{"formula": "trigonal MgPd3Ag2", "sg": "P-3m1", "xc": "r2SCAN", "calculated bandgap energy [eV]": 0.00}
{"formula": "B5N4As", "sg": "I-4m2", "xc": "GFN1-xTB (tight binding)", "cell volume per atom [Å3/atom]": 7.3}